Relaxed structures from a DFT study of the step SiMe3(NMe2) → SiMe3* + NMe2* on bare Ag(111)

They can include metastable forms, forms that only their symmetry keeps from distorting, and reference structures, such as a clean host or a free molecule. Many lattices were held, and may come from another functional. Learned potentials proposed many of the starting structures, and made any amorphous part.

A slab (64 Ag, 5 C, 15 H, 1 N and 1 Si atoms), relaxed in r2SCAN+rVV10 with the first 32 atoms held:
86
Lattice="11.5303 0 0 -5.7651 9.9855 0 0 0 21" pbc="T T F"
Ag 0 1.664 4.75
Ag 2.883 1.664 4.75
Ag 5.765 1.664 4.75
Ag 8.648 1.664 4.75
Ag -1.441 4.161 4.75
Ag 1.441 4.161 4.75
Ag 4.324 4.161 4.75
Ag 7.206 4.161 4.75
Ag -2.883 6.657 4.75
Ag 0 6.657 4.75
Ag 2.883 6.657 4.75
Ag 5.765 6.657 4.75
Ag -4.324 9.153 4.75
Ag -1.441 9.153 4.75
Ag 1.441 9.153 4.75
Ag 4.324 9.153 4.75
Ag 1.441 0.832 7.104
Ag 4.324 0.832 7.104
Ag 7.206 0.832 7.104
Ag 10.089 0.832 7.104
Ag 0 3.328 7.104
Ag 2.883 3.328 7.104
Ag 5.765 3.328 7.104
Ag 8.648 3.328 7.104
Ag -1.441 5.825 7.104
Ag 1.441 5.825 7.104
Ag 4.324 5.825 7.104
Ag 7.206 5.825 7.104
Ag -2.883 8.321 7.104
Ag 0 8.321 7.104
Ag 2.883 8.321 7.104
Ag 5.765 8.321 7.104
Ag 2.86 0 9.419
Ag 4.316 2.519 9.423
Ag 7.195 2.512 9.437
Ag 5.738 5.013 9.438
Ag 8.612 5.007 9.421
Ag -1.455 7.489 9.442
Ag 1.422 7.499 9.423
Ag 4.292 7.501 9.45
Ag 7.172 7.507 9.432
Ag -0.026 0.046 9.486
Ag 8.622 0.004 9.456
Ag -1.439 2.5 9.46
Ag 1.415 2.516 9.473
Ag 0.001 4.996 9.473
Ag 2.831 5.006 9.515
Ag 0.004 9.983 9.459
Ag 2.944 1.637 11.695
Ag -1.531 4.211 11.713
Ag 5.782 1.66 11.785
Ag 8.623 1.677 11.769
Ag 4.325 4.174 11.779
Ag 7.167 4.176 11.799
Ag -2.919 6.68 11.78
Ag -0.024 6.673 11.789
Ag 2.839 6.706 11.838
Ag 5.741 6.67 11.789
Ag -4.334 9.152 11.781
Ag -1.46 9.152 11.777
Ag 4.328 9.171 11.792
Ag -0.02 1.657 11.917
Ag 1.448 4.175 11.914
Ag 1.434 9.124 11.861
N 0.73 2.923 13.669
H 2.546 1.852 13.954
H -1.085 3.991 13.964
Si 1.767 7.846 14.175
C 1.727 2.303 14.533
C -0.289 3.493 14.538
H 2.235 5.393 14.548
H 3.739 6.321 14.632
H -0.531 6.874 14.552
H 7.89 0.3 14.705
H -0.567 8.636 14.657
H 3.662 9.414 14.662
C 2.673 6.339 14.88
C 0.026 7.75 14.901
C 2.611 9.341 14.965
H 1.286 1.505 15.152
H -0.771 2.721 15.161
H 2.181 3.037 15.22
H 0.137 4.246 15.223
H 2.582 6.393 15.974
H 0.108 7.679 15.995
H 2.577 9.224 16.057

A slab (64 Ag, 5 C, 15 H, 1 N and 1 Si atoms), relaxed in rev-vdW-DF2 with the first 32 atoms held:
86
Lattice="11.5303 0 0 -5.7651 9.9855 0 0 0 21" pbc="T T F"
Ag 0 1.664 4.75
Ag 2.883 1.664 4.75
Ag 5.765 1.664 4.75
Ag 8.648 1.664 4.75
Ag -1.441 4.161 4.75
Ag 1.441 4.161 4.75
Ag 4.324 4.161 4.75
Ag 7.206 4.161 4.75
Ag -2.883 6.657 4.75
Ag 0 6.657 4.75
Ag 2.883 6.657 4.75
Ag 5.765 6.657 4.75
Ag -4.324 9.153 4.75
Ag -1.441 9.153 4.75
Ag 1.441 9.153 4.75
Ag 4.324 9.153 4.75
Ag 1.441 0.832 7.104
Ag 4.324 0.832 7.104
Ag 7.206 0.832 7.104
Ag 10.089 0.832 7.104
Ag 0 3.328 7.104
Ag 2.883 3.328 7.104
Ag 5.765 3.328 7.104
Ag 8.648 3.328 7.104
Ag -1.441 5.825 7.104
Ag 1.441 5.825 7.104
Ag 4.324 5.825 7.104
Ag 7.206 5.825 7.104
Ag -2.883 8.321 7.104
Ag 0 8.321 7.104
Ag 2.883 8.321 7.104
Ag 5.765 8.321 7.104
Ag 4.318 2.517 9.443
Ag 8.612 5.006 9.44
Ag 1.424 7.498 9.447
Ag -2.903 9.983 9.44
Ag -0.023 0.043 9.511
Ag 8.622 0.001 9.479
Ag -1.439 2.496 9.481
Ag 1.416 2.514 9.498
Ag 7.195 2.51 9.46
Ag 0.001 4.993 9.492
Ag 2.831 5.003 9.542
Ag 5.738 5.01 9.461
Ag -1.456 7.489 9.463
Ag 4.293 7.498 9.472
Ag 7.173 7.505 9.455
Ag 0.004 9.983 9.485
Ag 2.945 1.634 11.733
Ag -1.529 4.207 11.749
Ag 5.783 1.657 11.837
Ag 8.625 1.673 11.814
Ag 4.322 4.17 11.828
Ag 7.168 4.172 11.846
Ag -2.918 6.676 11.829
Ag -0.022 6.666 11.828
Ag 5.74 6.667 11.839
Ag -1.456 9.147 11.825
Ag -4.332 9.151 11.831
Ag 4.327 9.168 11.836
Ag 2.839 6.7 11.89
Ag 1.434 9.118 11.921
Ag -0.016 1.659 11.978
Ag 1.44 4.164 11.981
N 0.72 2.913 13.754
H 2.55 1.849 14.031
H -1.111 3.972 14.041
Si 1.791 7.866 14.263
C 1.725 2.296 14.617
C -0.309 3.479 14.623
H 2.262 5.401 14.648
H 3.778 6.338 14.721
H -0.513 6.884 14.663
H 3.701 9.444 14.734
H 7.915 0.336 14.79
H -0.555 8.662 14.759
C 2.705 6.355 14.974
C 0.046 7.771 15.005
C 2.645 9.371 15.046
H 1.283 1.489 15.24
H -0.787 2.695 15.249
H 2.177 3.039 15.31
H 0.116 4.24 15.314
H 2.615 6.422 16.076
H 0.144 7.708 16.107
H 2.616 9.248 16.146

A slab (64 Ag, 5 C, 15 H, 1 N and 1 Si atoms), relaxed in PBEsol with the first 32 atoms held:
86
Lattice="11.5303 0 0 -5.7651 9.9855 0 0 0 21" pbc="T T F"
Ag 0 1.664 4.75
Ag 2.883 1.664 4.75
Ag 5.765 1.664 4.75
Ag 8.648 1.664 4.75
Ag -1.441 4.161 4.75
Ag 1.441 4.161 4.75
Ag 4.324 4.161 4.75
Ag 7.206 4.161 4.75
Ag -2.883 6.657 4.75
Ag 0 6.657 4.75
Ag 2.883 6.657 4.75
Ag 5.765 6.657 4.75
Ag -4.324 9.153 4.75
Ag -1.441 9.153 4.75
Ag 1.441 9.153 4.75
Ag 4.324 9.153 4.75
Ag 1.441 0.832 7.104
Ag 4.324 0.832 7.104
Ag 7.206 0.832 7.104
Ag 10.089 0.832 7.104
Ag 0 3.328 7.104
Ag 2.883 3.328 7.104
Ag 5.765 3.328 7.104
Ag 8.648 3.328 7.104
Ag -1.441 5.825 7.104
Ag 1.441 5.825 7.104
Ag 4.324 5.825 7.104
Ag 7.206 5.825 7.104
Ag -2.883 8.321 7.104
Ag 0 8.321 7.104
Ag 2.883 8.321 7.104
Ag 5.765 8.321 7.104
Ag 2.855 0.004 9.388
Ag 5.764 0 9.421
Ag 8.618 0.008 9.417
Ag 11.498 0.05 9.446
Ag -1.441 2.505 9.426
Ag 1.414 2.517 9.437
Ag 4.31 2.52 9.39
Ag 7.191 2.515 9.4
Ag -0.005 4.998 9.439
Ag 5.73 5.015 9.4
Ag 8.607 5.011 9.387
Ag -1.459 7.491 9.406
Ag 1.416 7.501 9.393
Ag 4.284 7.503 9.415
Ag 7.166 7.51 9.396
Ag 2.821 5.009 9.474
Ag 2.941 1.639 11.639
Ag 5.774 1.666 11.705
Ag 8.615 1.682 11.692
Ag -1.546 4.222 11.654
Ag 4.313 4.18 11.7
Ag 7.156 4.182 11.712
Ag -2.929 6.687 11.701
Ag -0.027 6.682 11.724
Ag 5.729 6.676 11.71
Ag -4.345 9.156 11.702
Ag -1.467 9.156 11.7
Ag 4.315 9.176 11.718
Ag -0.022 1.664 11.838
Ag 1.43 4.167 11.84
Ag 2.825 6.709 11.776
Ag 1.426 9.13 11.788
N 0.713 2.915 13.573
H 2.544 1.855 13.848
H -1.124 3.959 13.855
Si 1.768 7.847 14.074
C 1.719 2.314 14.434
C -0.306 3.481 14.438
H 2.231 5.39 14.473
H 3.756 6.318 14.511
H -0.531 6.861 14.468
H 3.668 9.423 14.544
H 7.881 0.313 14.594
H -0.568 8.639 14.572
C 2.687 6.346 14.782
C 0.031 7.746 14.816
C 2.611 9.35 14.856
H 1.284 1.515 15.072
H -0.774 2.704 15.081
H 2.178 3.066 15.113
H 0.116 4.258 15.113
H 2.617 6.428 15.886
H 0.129 7.677 15.918
H 2.579 9.228 15.957
